[DFT-HSE06] ZnPd2S3 (I-4m2): computed band gap = 1.58 eV
[DFT-r2SCAN] NiK₃H₄Br (P4/nmm): computed band gap = 1.86 eV
[GW (G₀W₀@r2SCAN)] Al₄ZnON₄ (R3m): computed band gap = 3.51 eV
[r2SCAN0] ReRb₃O₅ (P1̄): computed band gap = 5.40 eV